{"formula": "ferroelectric orthorhombic HfO2", "case": "W_Hf, charge -3, spin 1/2, about C1 symmetry, nucleus: Hf with 8 O at 2.03 to 2.86 Å, 3.7 Å from the atom with the most spin", "xc": "DD-PBE0 on HSE06 geometries", "remark": "hardly checked against measurements for such a metal; the electron may be partly the host's own; the isotropic part lacks core polarization", "isotropic hyperfine coupling constant of ¹⁷⁷Hf [MHz]": 17.1, "dipolar ¹⁷⁷Hf hyperfine coupling constant T (A∥ = a_iso + 2T) [MHz]": 0.72}